Simulation summary

Compound  Space group  Theory  Result
Na3P3O6N3H3·H2O  C2  r²SCAN shifted to the HSE06 gap  refractive index at long wavelengths 1.58; electronic permittivity 2.49; refractive index at 589 nm 1.59; birefringence at long wavelengths 0.023; birefringence at 589 nm 0.023; Abbe number 72
NiSnF6·6H2O  R-3, rhombohedral  r²SCAN+U+rVV10 shifted to the HSE06 gap  refractive index at long wavelengths 1.42; electronic permittivity 2.01; refractive index at 589 nm 1.43; birefringence at long wavelengths 0.019; birefringence at 589 nm 0.019; Abbe number 76
PmBiO2Br2  P4mm, tetragonal  r²SCAN+rVV10 shifted to the HSE06 gap  refractive index at long wavelengths 2.28; electronic permittivity 5.19; refractive index at 589 nm 2.36; birefringence at long wavelengths 0.114; birefringence at 589 nm 0.126; Abbe number 20
Cs2CdI2Cl2  I4/mmm, tetragonal  r²SCAN shifted to the HSE06 gap + spin-orbit coupling  refractive index at long wavelengths 1.84; electronic permittivity 3.40; refractive index at 589 nm 1.90; birefringence at long wavelengths 0.086; birefringence at 589 nm 0.112; Abbe number 21
ordered Cs0.5Rb1.5WS4  P-3m1, trigonal  r²SCAN+rVV10 shifted to the HSE06 gap  refractive index at long wavelengths 2.07; electronic permittivity 4.28; refractive index at 589 nm 2.24; birefringence at long wavelengths 0.006; birefringence at 589 nm 0.027; Abbe number 6.5
C13H12N4O3S  P21/m, monoclinic  r²SCAN+rVV10 shifted to the HSE06 gap  refractive index at long wavelengths 1.92; electronic permittivity 3.70; refractive index at 589 nm 2.15; birefringence at long wavelengths 0.747; birefringence at 589 nm 1.212; onset of direct absorption at 1 per μm 2.62 eV
Tl2Cr2TeS6  C2/m  r²SCAN shifted to the HSE06 gap  refractive index at long wavelengths 3.29; electronic permittivity 10.8; refractive index at 589 nm 3.17; birefringence at long wavelengths 0.216; birefringence at 589 nm 0.450; onset of direct absorption at 1 per μm 1.36 eV
ordered Mg0.5Hg0.5Te  C2/c, monoclinic  r²SCAN+rVV10 shifted to the HSE06 gap  refractive index at long wavelengths 2.92; electronic permittivity 8.53; refractive index at 589 nm 3.48; birefringence at long wavelengths 0.512; birefringence at 589 nm 0.940; onset of direct absorption at 1 per μm 2.25 eV
Cs2TlSc3F12  R-3m, rhombohedral  r²SCAN shifted to the HSE06 gap  refractive index at long wavelengths 1.53; electronic permittivity 2.33; refractive index at 589 nm 1.54; birefringence at long wavelengths 0.048; birefringence at 589 nm 0.051; Abbe number 58
Li4TbDy3Te8  R-3m, rhombohedral  r²SCAN+rVV10 shifted to the HSE06 gap  refractive index at long wavelengths 2.78; electronic permittivity 7.73; refractive index at 589 nm 3.18; birefringence at long wavelengths 0.135; birefringence at 589 nm 0.271; onset of direct absorption at 1 per μm 2.77 eV
C7H5N3O6  P-1, triclinic  r²SCAN+rVV10 shifted to the HSE06 gap  refractive index at long wavelengths 1.84; electronic permittivity 3.38; refractive index at 589 nm 1.91; birefringence at long wavelengths 0.309; birefringence at 589 nm 0.362; Abbe number 16
RbHIBr  Pm  r²SCAN+rVV10 shifted to the HSE06 gap  refractive index at long wavelengths 1.74; electronic permittivity 3.04; refractive index at 589 nm 1.79; birefringence at long wavelengths 0.367; birefringence at 589 nm 0.422; Abbe number 23
ZnGeAsP  I212121, orthorhombic  r²SCAN shifted to the HSE06 gap  refractive index at long wavelengths 3.29; electronic permittivity 10.8; refractive index at 589 nm 3.94; birefringence at long wavelengths 0.038; birefringence at 589 nm 0.056; onset of direct absorption at 1 per μm 1.77 eV
CaPb2As2O6  C2/m  r²SCAN shifted to the HSE06 gap  refractive index at long wavelengths 2.23; electronic permittivity 4.97; refractive index at 589 nm 2.34; birefringence at long wavelengths 0.168; birefringence at 589 nm 0.220; Abbe number 13
Li4Ti3S8  R-3m, rhombohedral  r²SCAN shifted to the HSE06 gap  refractive index at long wavelengths 3.20; electronic permittivity 10.2; refractive index at 589 nm 3.66; birefringence at long wavelengths 0.840; birefringence at 589 nm 0.847; onset of direct absorption at 1 per μm 1.01 eV
C18H18N4O6  P1, triclinic  r²SCAN+rVV10 shifted to the HSE06 gap  refractive index at long wavelengths 1.80; electronic permittivity 3.23; refractive index at 589 nm 1.88; birefringence at long wavelengths 0.314; birefringence at 589 nm 0.412; onset of direct absorption at 1 per μm 2.97 eV